DFT results

When La in place of Al at the 180° domain wall on (10-10) in wurtzite AlN (the zigzag inversion boundary IDB*, charge 0, one defect per 185 Å² of wall) is calculated with r2SCAN on r2SCAN+rVV10 geometries (remark: not checked against measurements), the magnitude of ΔE between the domains on either side of the wall is 0.000 eV.